DFT results

According to r²SCAN, YRh5 [P6/mmm, #191] has a volumetric mass density of 10.04 g/cm³, an E_hull (compound itself excluded from the hull) of 79 meV atom⁻¹, a cohesive energy per atom of 5.54 eV/atom and a N(E_F) of 1.16 per eV per atom.
At the r²SCAN level, a (101) slab of Hf2Zn [I4/mmm, #139] shows a specific surface energy of 2.09 J m-2.
At the r2SCAN, quasi-harmonic to first order level, TaMo3Ga2C2 [P3m1, #156] shows an average linear CTE at 300 K (r2SCAN) of 7.7 10⁻⁶/K, a linear thermal expansivity α averaged from 300 K to 1000 K using the r2SCAN meta-GGA of 8.52 10⁻⁶/K, a thermodynamic Gruneisen parameter γ_th at T = 300 K from the r2SCAN meta-GGA of 1.74 and an isochoric temperature derivative of pressure at 300 K from r2SCAN of 4.56 MPa/K.
At the a photodiode's simulation (drift-diffusion, with HSE06's gap and AMSET on r2SCAN's bands) level, Ca2ZrO4 [Pbam, #55] shows a bandwidth-efficiency product of 0.00 GHz and a quantum efficiency at a wavelength of 248 nm of 0.00 %.
At the r2SCAN+DMFT at 600 K with a fixed double counting level, L12-ordered CoPt3 shows a relative change in resistivity for a tenfold reduction in the assumed scattering rate of 57 %.
According to r2SCAN's bands fitted to HSE06's (with spin-orbit coupling), SrCuScTe3 [Cmcm, #63] (temperature: 600, bands: hse06, doping: 19) has a HSE06+SOC band gap of the bands used (negative for band overlap) of 0.65 eV.
At the r²SCAN level, SmAu2Si2 [I4/mmm, #139] (remark: 4f moments left out) shows a magnetic moment of 0.00 μB/atom.
According to full matrix elements in PBEsol, on HSE06's bands, chalcopyrite BeSnAs2 has a full-matrix-element electron mobility of 340 cm²/Vs and a hole mobility μ_h (full matrix elements) of 710 cm²/Vs.
At the r²SCAN level, a (001) slab of BaGaF5 [P2_12_12_1, #19] shows a specific surface energy of 0.37 J m-2.
At the r²SCAN level, Fe2Pd [Fd-3m, #227] shows a magnetic moment of 1.99 μB/atom.
According to r²SCAN, TlY5Te5 [C2/m] has a K_0 of 47 GPa.
At the r2SCAN+D4 level, C6H2F4 [P2_1/c, #14] shows a volume per atom of 11.2 Å³/atom.
According to r²SCAN, a (111) slab of Sm2CdSb4 [P-4m2, #115] has an E_vac − E_F of 4.34 eV.
At the r²SCAN level, a (20-21) slab of GdCo3B2 [P6/mmm, #191] shows a specific surface energy of 2.29 J m-2.
At the r²SCAN level, CaPtTeO6 [P312, #149] shows a magnetic moment of 0.00 μB/atom.
According to r2SCAN+rVV10, Sr4PtO6 [R-3c, #167] has a magnetic moment of 0.00 μB/atom.